WC predicts that In3As2 (space group R-3m) has a near-Fermi-level density of states (DOS, window half-width ≈ 0.2 eV) of 0.371 states/eV per atom.
DFT-HSE06 gives LaAlSi2 (space group P-3m1) a near-Fermi-level density of states (DOS, window half-width ≈ 0.2 eV) of 0.271 states/eV per atom.